formula; symmetry; case; method; result
CrB-type MnB; -; (100)-oriented surface, 7.3 Å thick; DFT-HSE06; work function φ 4.05 eV
tetragonal CaMgLa2; P4mm, No. 99; (110)-oriented surface, 13.0 Å thick; DFT-PBEsol; calculated energy gap 0.00 eV
CuI; -; neutral I vacancy in a sheet, supercell of 36 atoms; DFT-HSE06; "calculated largest energy gap near the Fermi level 1.501 eV; calculated gap between the highest occupied and lowest unoccupied levels 0.764 eV; cell spin magnetic moment 1 μ_B; largest atomic spin magnetic moment 0.153 μ_B"
orthorhombic LaPd2Ge; Pnma, No. 62; Pd-site Cd, substitution level 1/16; DFT-PBEsol; energy of substitution 1.36 eV